DFT results

Formula; Space group; Method; Elastic constant C44 [GPa]; Poisson's ratio (Hill average); Longitudinal speed of sound in a polycrystal [km/s]; Transverse speed of sound in a polycrystal [km/s]; Elastic Debye temperature [K]
LiLuRuH6; F-43m; PBEsol; 57.32; 0.216; 4.881; 2.938; 479.5
Ta₂W₃Ru₄; P3̄m1; MACE-MPA-0 (machine-learned potential); 38.45; 0.435; 4.337; 1.468; 199.4